Computed values

| crystal | space group | case | theory | remark | result |
|---|---|---|---|---|---|
| B2 PdAl | Pm-3m, cubic | -0.5% biaxial strain in the (110) plane | GGA-PBE | - | lowest optical-branch frequency at the BZ center (negative for an imaginary mode) 220.9 1/cm |
| MgAl2SiO6 | P-6m2, hexagonal | at 3 GPa | GGA-PBE | - | calculated electronic band gap 1.56 eV |
| TiWN | P31m, trigonal | - | GGA-PBE | - | atomic volume 12.2 Å3/atom |
| SiBr4 | P21/c | -1.5% uniaxial strain along [001] | r²SCAN+D3(BJ) | - | maximum distance from Si to its first-shell neighbors 2.196 angstrom |
| BaSrTi2O6 | P4/mmm, tetragonal | -1% uniaxial strain along [001] | PET-MAD-S 1.6 (machine-learned potential) | - | atomic volume 12.3 Å3/atom |
| CoPtCu | P3m1 | +1.5% biaxial strain in the (0001) plane | GGA-PBEsol | - | net magnetization 0.66 μB per atom |
| Ba2NbSnO6 | P4/mmm, tetragonal | - | MACE-MPA-0 (machine-learned potential) | without LO-TO splitting | highest Γ-point phonon frequency 470 1/cm |
| GeSe2 | - | sheet | SCAN | - | VBM depth below vacuum 5.19 eV |